DFT results

| formula | space group | system | functional | result |
|---|---|---|---|---|
| AlInSc2N4 | R-3m | ε = +2% along [0001], all other strain components zero | DFT-PBEsol | calculated minimum vertical band gap 1.970 eV |
| Cd3Zn2S5 | R3m | - | DFT-HSE06 | calculated minimum vertical band gap 2.301 eV |
| GaInPSb | Pmm2 | - | DFT-HSE06 | calculated minimum vertical band gap 0.343 eV |
| Al2RuTi | F-43m | - | DFT-HSE06 | calculated minimum vertical band gap 0.901 eV; harmonic average of the effective mass of holes over crystal directions 0.529 mₑ; Hill shear modulus 63.23 GPa; polycrystalline Young's modulus (Hill) 169.9 GPa; elastic modulus C11 207.8 GPa; elastic modulus C12 168.3 GPa |